DFT results

At the r2SCAN level, La<sub>3</sub>CoIn intermetallic (Pm-3m, #221) shows a mean Bader basin volume (La) of 26.9 Å³, a mean Bader basin volume (Co) of 19.4 Å³ and a mean Bader basin volume (In) of 49.1 Å³. At the r2SCAN+rVV10 shifted to the HSE06 gap level, C<sub>12</sub>H<sub>16</sub>Cl<sub>2</sub>O<sub>2</sub> (P2<sub>1</sub>/c, #14) shows a refractive index at long wavelengths of 1.69, an electronic permittivity of 2.87, a refractive index at 589 nm of 1.72, a birefringence at long wavelengths of 0.079, a birefringence at 589 nm of 0.087 and a Abbe number of 30.